Calculated properties

rigid-ion Morse (force field) run on monoclinic ordered Sn₀.₅Si₀.₅O₂ in P2₁/c, (001) in-plane biaxial strain of -1.2% finished: energy relative to the unstrained cell = 4.444 meV/atom, mean in-plane stress, positive in tension = -6.037 GPa